Computed values

At the r²SCAN level, CrRh₆In₅ (Cmmm) shows a mean Bader charge (Cr) of 0.90 e, a mean Bader charge (Rh) of -0.71 e and a mean Bader charge (In) of 0.68 e.
At the r²SCAN level, La₂Y₃Sn₄ (P2₁/c) shows a states at the Fermi level per eV per atom of its element (La 5d) of 0.54, a states at the Fermi level per eV per atom of its element (La 4f) of 0.074, a states at the Fermi level per eV per atom of its element (Y 4d) of 0.66, a states at the Fermi level per eV per atom of its element (Sn 5s) of 0.016 and a states at the Fermi level per eV per atom of its element (Sn 5p) of 0.31.